DFT results

| formula | case | functional | d(Si–F) of the new bond in the product [Å] | d(O–H) of the new bond in the product [Å] |
|---|---|---|---|---|
| α-cristobalite SiO2(101) with 4.9 single silanols per nm² | etch step (*O)3Si(OCH3) + HF(g) → (*O)2SiF(OCH3) + *OH (HF breaking the Si-O back bond), 1.63 nm² cell | r2SCAN+rVV10 | 1.59 | 0.96 |